DFT results

With DFT (r2SCAN), we obtain for Nb₂Ta₂Ti₅ (space group P1̄, No. 2) a (ρλ)_max (worst transport axis) of 17.2 ×10⁻¹⁶ Ω m².
Calculations on Br₆Ge₂V (space group C2/m, No. 12) with r²SCAN+U+rVV10 yield a calculated E_g of 2.0 eV.
Calculations on Ag₃Mg (space group P6₃/mmc, No. 194) with DFT (r2SCAN) yield a K_0 of 88 GPa.
With DFT (r2SCAN), we obtain for AuIrS₄ (space group P2/m, No. 10) an average electron effective mass of 0.54 mₑ.
Calculations on FeV₇ (space group I4/mmm, No. 139) with DFT (r2SCAN) yield a d(log moment)/d(log volume) of 11.1 and a K of 156 GPa.
Calculations on Pt₂RhSn₃Y₃ (space group P6̄2m, No. 189) with DFT (r2SCAN) yield a formation enthalpy of -1.1 eV per atom.
Calculations on AlGe₂LaMn (space group I4̄m2, No. 119) with DFT (r2SCAN) yield a V_zz(La) of 0.99 ×10²¹ V/m², a η of the EFG at La of 0.00, an abs(C_Q) for La of 4.91 MHz, a highest ν_NQR(La) of 1.05 MHz, a V_zz(Mn) of -2.11 ×10²¹ V/m² and a η of the EFG at Mn of 0.00.
Calculations on Rb2ReF6 (space group P-3m1) with DFT (r2SCAN) yield a paramagnetic Curie–Weiss temperature of -5.8 K.
With r²SCAN+rVV10, we obtain for Cs6CaCl8 (space group R-3) an abs(C_Q) for Ca of 0.286 MHz and a highest ν_NQR(Ca) of 0.061 MHz.
Calculations on InBrF (space group C2/m) with r²SCAN+rVV10 yield a m_dh* of 2.5 mₑ, a valence-band effective DOS at 300 K of 1e+20 cm⁻³ and an energy spacing of the two uppermost valence bands of 0.99 eV.
Calculations on Zr3Br4Cl2 (space group P3m1) with r²SCAN+rVV10 yield an energy spacing of the two uppermost valence bands of 0.05 eV.
With DFT (r2SCAN), we obtain for CuGaMg (space group P6̄2m, No. 189) an optical absorption per unit volume of a small spherical particle in water between 400 and 700 nm of 9.3 μm²/μm³ and an optical absorption per unit volume of a small spherical particle in water between 700 and 1350 nm of 3.6 μm²/μm³.
With hybrid DFT (HSE06), we obtain for MoO₆Sr₂V (space group Cmmm, No. 65) a max. abs. magnetic moment per V atom (within atomic spheres) of 0.90 μ_B and a max. abs. magnetic moment per Mo atom (within atomic spheres) of 0.87 μ_B.
With r²SCAN+rVV10, we obtain for CsK2TlBr6 (space group R3) an average electron effective mass of 1.80 mₑ.
Calculations on La₄PSe₂Sn (space group P2/m, No. 10) with r²SCAN+rVV10 yield a density of states at the Fermi level with spin-orbit coupling of 0.32 per eV per atom.
Calculations on GaMg₂Rh₄Zr (space group P4/mmm, No. 123) with DFT (r2SCAN) yield a Drude plasma energy ħΩ_p of 4.00 eV, a Fermi-surface rms average of v_F of 6.25 ×10⁵ m/s, a ρ_0λ product of 21.6 ×10⁻¹⁶ Ω m², a lowest plasma frequency ω_p of 3.92 eV, a Drude plasma energy (maximum over directions) of 4.16 eV and an electrical resistivity times electron mean free path (ρ·λ) for transport along the best axis of 19.6 ×10⁻¹⁶ Ω m².
Calculations on C₆H₁₈Cl₂N₁₈O₄Zn (space group P3, No. 143) with hybrid DFT (HSE06) yield a calculated minimum vertical gap between the valence and conduction bands of 5.88 eV and a calculated SOC-corrected band gap of 5.86 eV.
Calculations on LaFe2Al5 (space group Immm) with DFT (r2SCAN) yield a maximum local spin magnetic moment μ_spin within a sphere of 2.12 μ_B.
With DFT (r2SCAN), we obtain for BaNiPdZn (space group R3m, No. 160) a stiffness coefficient c11 of 122 GPa, a stiffness coefficient c12 of 47.3 GPa, a stiffness coefficient c13 of 25.0 GPa, a stiffness coefficient c33 of 93.4 GPa, a stiffness coefficient c44 of 11.4 GPa and a stiffness coefficient c14 of 0.7 GPa.
With hybrid DFT (HSE06), we obtain for Cu₂GeHgS₃Se (space group Cm, No. 8) a calculated minimum vertical gap between the valence and conduction bands of 0.94 eV, a calculated SOC-corrected band gap of 0.94 eV and a calculated lowest direct bandgap including spin-orbit interaction of 0.94 eV.
With DFT (r2SCAN), we obtain for Pd₂PtZn (space group P4/mmm, No. 123) a mean interband ε″ (800–2500 nm) of 40.
With DFT (r2SCAN), we obtain for BaGa₃Ir (space group Imma, No. 74) a 4p-projected electron count per Ga site in the occupied bands of 2.3 and an E_F-referenced center of mass of the occupied Ga 4p partial DOS of -3.41 eV.
With DFT (r2SCAN), we obtain for Pd3Pt2Ag (space group P4/mmm) a formation enthalpy of 0.0 eV per atom.
With DFT (r2SCAN), we obtain for Li₂N₄PuU (space group I4̄m2, No. 119) an ab-plane effective electron mass of 6.6 mₑ and an electron mass parallel to the c-axis of 17 mₑ.